First-principles data

Within HSE06, a neutral In-on-Ga antisite (site 2 of 3) in In4Ga3AlSb8 (space group Pm) (32-atom cell, from the pure elements) (remark: doubtful: it includes the strain energy of another functional's geometry) is found to have an E_form of 0.07 eV. Within r2SCAN, a neutral La-on-Pd antisite (9-fold site) in LaPdTl (space group P31m) (27-atom cell, from the pure elements) is found to have an E_form of 3.03 eV. Within MACE-MPA-0 (machine-learned potential), the neutral O_i defect in hexagonal La2AgSi3 (space group P-6m2, hexagonal) (24-atom cell, from the pure elements) is found to have an E_form of -3.97 eV. A neutral Al-on-Zr antisite in Zr3CoPtNiAl3 (space group P3) (27-atom cell, from the pure elements) was studied in r2SCAN+rVV10, where its E_form equals 1.10 eV. Within r2SCAN, the neutral V_Ga defect in monoclinic Ca2LaCu4Ga2 (space group C2/m, monoclinic) (27-atom cell, from the pure elements) is found to have an E_form of 2.27 eV. The neutral O_i defect in orthorhombic NiSO4 (space group Cmcm, orthorhombic) (48-atom cell, from the pure elements) was studied in LDA (remark: not the ground state; doubtful: it includes the strain energy of another functional's geometry), where its E_form equals 1.45 eV. The neutral V_Pd defect (site 1 of 3) in rhombohedral Pt3Pd5 (space group R-3m, rhombohedral) (32-atom cell, Pt-rich) was studied in r2SCAN, where its E_form equals 0.92 eV. Within BEEF-vdW, the neutral V_Pd defect (site 2 of 3) in tetragonal La2Pd4Sb3As (space group P-4m2, tetragonal) (30-atom cell, from the pure elements) (remark: doubtful: it includes the strain energy of another functional's geometry) is found to have an E_form of 1.04 eV. Within PBEsol, the neutral V_Sb defect in cubic PdCu4Sb (space group F-43m, cubic) (24-atom cell, from the pure elements) is found to have an E_form of 2.35 eV. Within r2SCAN+SOC, a neutral N vacancy (next to 2 Mo and 4 W) in WMo3N2 (space group P-4m2) (24-atom cell, from the pure elements) (remark: doubtful: it includes the strain energy of another functional's geometry) is found to have an E_form of 0.48 eV. Within r2SCAN+D3(BJ)+SOC, the neutral Sb_Au defect (next to 1 Ga, 4 Sb and 1 Sn) in tetragonal Au4GaSnSb2 (space group I4/mmm, tetragonal) (32-atom cell, from the pure elements) (remark: doubtful: it includes the strain energy of another functional's geometry) is found to have an E_form of 0.03 eV. Within PET-OMAD-S+D3(BJ) (machine-learned potential), the neutral V_Zn defect (site 1 of 5) in triclinic HgZn5Se6 (space group P1, triclinic) (24-atom cell, from the pure elements) is found to have an E_form of 2.96 eV.